When the reaction CoCp(CO)2 → Co(C5H5)(CO)* + CO (CoCp(CO)2 = dicarbonyl(cyclopentadienyl)cobalt) on methylated amorphous SiO<sub>2</sub> as a model for SiOCH, with 2.8 Si–CH<sub>3</sub> nm⁻² and 1.4 OH nm⁻² (1.45 nm² surface unit cell, gas-phase pressure of 10 Pa) is calculated with transition-state theory on optB88-vdW//r2SCAN+rVV10 (remark: r2SCAN+rVV10 missed its lab check on sticking probabilities; one patch of a glass that a learned potential made; the slab may have a lower form; with estimated vibrations), the log10 of the net rate per site in s⁻¹, ignoring competing reactions (150 °C) is -15.9, the log10 of the net rate per site in s⁻¹, ignoring competing reactions (250 °C) is -12.5, the log10 of the net rate per site in s⁻¹, ignoring competing reactions (350 °C) is -10.3 and the log10 of the net rate per site in s⁻¹, ignoring competing reactions (450 °C) is -8.7.

When the reaction HfCp2Cl2 → Hf(C5H5)2Cl* + Cl* (HfCp2Cl2 = dichlorobis(cyclopentadienyl)hafnium) at a full inhibitor layer of acetic acid (bound by AcOH → C2H3O2* + ½ H2; 7.6 per nm²) on clean Ru(0001) (1.57 nm² surface unit cell, gas-phase pressure of 10 Pa) is calculated with transition-state theory on rev-vdW-DF2//r2SCAN+rVV10 (remark: not checked against measurements; a surface atom is drawn up, over an unknown barrier; an inhibitor lifts off the surface, over an unknown barrier; from a constrained structure, not a true saddle; includes a rearrangement of the surface; the final products' energy is unknown; the inhibitors move aside, over an unknown barrier; with estimated vibrations), the log10 of the net rate per site in s⁻¹, ignoring competing reactions (150 °C) is -47.1, the log10 of the net rate per site in s⁻¹, ignoring competing reactions (250 °C) is -38.5 and the log10 of the net rate per site in s⁻¹, ignoring competing reactions (350 °C) is -32.7.

When the reaction [C2F3O2]* + MoCl5 → Cl* + [C2F3O2]MoCl4 at a full inhibitor layer of CF3COOH (bound by CF3COOH + NH2* → C2O2F3* + NH3; 3.4 per nm²) on amorphous Si<sub>3</sub>N<sub>4</sub> film surface with NH<sub>2</sub> and NH site densities of 4.3 and 4.3 nm⁻², respectively (1.16 nm² surface unit cell, gas-phase pressure of 10 Pa) is calculated with transition-state theory on optB88-vdW//r2SCAN+rVV10 (remark: not checked against measurements; its edge-sharing tetrahedra may be unusually reactive; one patch of a glass that a learned potential made; the slab has a lower form; with estimated vibrations), the log10 of the net rate per site in s⁻¹, ignoring competing reactions (250 °C) is -13.7, the log10 of the net rate per site in s⁻¹, ignoring competing reactions (400 °C) is -11.1 and the log10 of the net rate per site in s⁻¹, ignoring competing reactions (550 °C) is -9.4.

When the reaction C3H9OSi* + H* → C3H10OSi at a full inhibitor layer of (diethylamino)trimethylsilane (bound by SiMe3(NEt2) + H* → SiC3H9* + C4H11N; 2.7 per nm²) on non-crystalline Al<sub>2</sub>O<sub>3</sub> with 7.2 surface OH groups per square nanometer (in-plane cell area 1.11 nm²) is calculated with transition-state theory on r2SCAN+rVV10 (remark: this method missed its lab check on layers' densities and losses; one patch of a glass that a learned potential made; the slab has a lower form), the log10 of the net rate per site in s⁻¹, ignoring competing reactions (150 °C) is 3.2, the log10 of the net rate per site in s⁻¹, ignoring competing reactions (250 °C) is 6.2, the log10 of the net rate per site in s⁻¹, ignoring competing reactions (350 °C) is 8.2 and the log10 of the net rate per site in s⁻¹, ignoring competing reactions (450 °C) is 9.6.